At the DFT (r2SCAN) level, Y2PdSn (P21/m) shows an elastic constant (C44) of 52.7 GPa, an elastic constant (C55) of 32.6 GPa, an elastic constant (C66) of 55.0 GPa, an elastic constant (C15) of 9.0 GPa, an elastic constant (C25) of -2.7 GPa and an elastic constant (C35) of -6.7 GPa.
According to hybrid DFT (HSE06), Mn1 O21 P6 Ta2 (P2₁/c, #14) has a calculated least direct gap of 2.96 eV and a calculated band gap with spin-orbit coupling of 2.81 eV.
At the r2SCAN+rVV10 level, C9H13Cl2CuN3 (P-1) shows a volume of 10 Å³/atom.
At the DFT (r2SCAN) level, Ba2Au4ZnSi3 (P-4m2) shows a plasma frequency of 4.47 eV, a rms Fermi velocity of 6.65 ×10⁵ m/s, a resistivity times mean free path of 17.3 ×10⁻¹⁶ Ω m², a lowest plasma frequency of 3.84 eV, a highest plasma frequency of 4.75 eV and a resistivity times mean free path along best axis of 15.0 ×10⁻¹⁶ Ω m².
At the DFT (r2SCAN) level, Ge1 La2 S5 (Pbam, #55) shows a formation energy of -1.7 eV/atom.
According to DFT (r2SCAN), Ag1 Rh2 Sn4 (R3̄m, #166) has a plasma frequency of 5.69 eV, a rms Fermi velocity of 8.35 ×10⁵ m/s, a resistivity times mean free path of 12.8 ×10⁻¹⁶ Ω m², a lowest plasma frequency of 3.39 eV, a highest plasma frequency of 6.54 eV and a resistivity times mean free path along best axis of 9.75 ×10⁻¹⁶ Ω m².
At the r2SCAN+rVV10 level, Cu1 Fr5 O2 Te1 (P4/mmm, #123) shows a mean Bader basin volume (Fr) of 42.8 Å³, a mean Bader basin volume (Cu) of 25.6 Å³, a mean Bader basin volume (O) of 17.0 Å³ and a mean Bader basin volume (Te) of 61.0 Å³.
According to DFT (r2SCAN), Sc5PtGa4 (P4/mmm) has a mean Bader basin volume (Sc) of 11.7 Å³, a mean Bader basin volume (Pt) of 26.8 Å³ and a mean Bader basin volume (Ga) of 24.8 Å³.
At the DFT (r2SCAN) level, Ce1 Na1 O3 Rb1 (P2₁/m, #11) shows an electron mass (along b) of 16 m_e.
At the DFT (r2SCAN) level, As2 Bi1 Sc6 Se3 (C2/m, #12) shows a states at the Fermi level per eV per atom of its element (Sc 3d) of 0.73, a states at the Fermi level per eV per atom of its element (Bi 6s) of 0.005, a states at the Fermi level per eV per atom of its element (Bi 6p) of 0.13, a states at the Fermi level per eV per atom of its element (As 4s) of 0.003, a states at the Fermi level per eV per atom of its element (As 4p) of 0.043 and a states at the Fermi level per eV per atom of its element (Se 4p) of 0.061.
At the DFT (r2SCAN) level, Ir5 Mg1 Sc6 (Immm, #71) shows a unscreened plasma energy of free electrons of 3.01 eV, a least unscreened plasma energy over polarisations of 2.89 eV, a lowest plasmon of 13.17 eV, a plasmonic quality −ε1/ε2 at 633 nm of 0.51, a sunlight absorbed by an opaque piece of 41 % and a daylight through a 10 nm film of 41 %.
At the hybrid DFT (HSE06) level, BaSc2F8 (C2) shows a calculated band gap of 8.9 eV.
According to DFT (r2SCAN), Cu4 Lu1 Si4 U1 (P4/mmm, #123) has a magnetic moment of 0.0 μB/atom.
At the DFT (r2SCAN) level, Au1 Nb1 Ta1 (P2₁/m, #11) shows a reflectance (450 nm) of 54 %, a reflectance (550 nm) of 56 %, a reflectance (633 nm) of 60 % and a reflectance (650 nm) of 61 %.
Experiment gives Ag1 N1 O3 (Pbca) a refractive index of 1.744 (293 K) and a refractive index of 1.729 (at 589 nm). According to r2SCAN shifted to the HSE06 gap, Ag1 N1 O3 (R3̄c, #167) has a refractive index at 589 nm (across c) of 2.06 and a refractive index at 589 nm (along c) of 1.62.
According to r2SCAN+rVV10, CsSrNbS4 (P21/m) has an electron mass (along b) of 0.77 m_e, an electron mass (at 8° from [10−1]) of 2.3 m_e and an electron mass (at 10° from [101]) of 3.8 m_e.
At the r2SCAN+U level, Ce2 O9 Si1 Ti2 (C2/m, #12) shows a gap slope with pressure of -31.4 meV/GPa, a calculated gap slope with log volume of 4.66 eV, a calculated least direct gap slope with log volume of 4.61 eV, a log moment slope with log volume of 0.09 and a hydrostatic bulk modulus of 148 GPa.
At the r2SCAN+rVV10 level, Ce1 Rb1 Se4 Ti1 (P2₁/m, #11) shows a quadrupole coupling size (Ti) of 17.2 MHz and a highest NQR line (Ti) of 3.56 MHz.
According to DFT (r2SCAN), Mo3Ni (Cmmm) has a resistivity times mean free path along worst axis of 8.73 ×10⁻¹⁶ Ω m² and a spin polarisation of current of 3 %.
According to hybrid DFT (HSE06), Cu1 S2 Ta1 (P6₃mc, #186) has a calculated least direct gap of 1.53 eV, a calculated band gap with spin-orbit coupling of 0.24 eV and a calculated least direct gap with spin-orbit coupling of 1.38 eV.
At the r2SCAN+rVV10 level, In2 Pa2 S5 (Cmce, #64) shows a volume of 24 Å³/atom.
According to DFT (r2SCAN), Ag1 Sr2 Zn5 (Cmcm, #63) has a states at the Fermi level per eV per atom of its element (Sr 4d) of 0.80, a states at the Fermi level per eV per atom of its element (Ag 4d) of 0.027 and a states at the Fermi level per eV per atom of its element (Zn 3d) of 0.006.
According to r2SCAN+rVV10, In3 Te8 Ti1 Y3 (R3̄m, #166) has a bulk modulus of 31 GPa.
At the r2SCAN+rVV10 level, Nb2 Se3 Te1 (P6̄m2, #187) shows a states at Fermi level with spin-orbit coupling of 0.53 per eV per atom.